With DFT (PBE), we obtain for Si substituting for P (next to 2 B) in GaB2P3 (I-4m2) (1 in 15) a substitution energy E_sub of 0.99 eV.